DFT results

Task: estimate the PBE result for a (0001) film of WSi2 (about 9 Å thick, with Cu for the outermost Si).
Answer: E_vac − EF 4.86 eV